r²SCAN run on GdIrGe in Pnma finished: formation energy of the most stable exchange antisite pair = 1.95 eV
r²SCAN run on BaGa2SiS6 in P1 finished: formation energy of the most stable exchange antisite pair = 0.29 eV
r²SCAN run on Zn2TaN3 in Cmc21 finished: formation energy of the most stable exchange antisite pair = 1.92 eV
r²SCAN run on Zn2GeSiP4 in I-4 finished: formation energy of the most stable exchange antisite pair = 0.02 eV